Simulation summary

DFT (PBEsol) predicts that PbZrO3 in R-3 (+1.5% uniaxial strain along [0001], other dimensions held) (remark: doubtful: it relaxed to a cell whose proportions differ from the given one's by over 8%) has an electron band mass of 0.98 m₀.

DFT (PBEsol) predicts that Cd$_{6}$S$_{2}$Se$_{3}$Te in No. 6 (uniaxial strain ∥ [001]: -0.8%) has an electron band mass of 0.06 m₀.

rVV10 gives C$_{5}$H$_{5}$Cl$_{3}$Ti in No. 11 (external pressure of 1.5 GPa) (remark: doubtful: the cell may not be fully relaxed) an electron band mass of 3.73 m₀.

rVV10 gives CF$_{2}$OS in No. 14 an electron band mass of 3.40 m₀.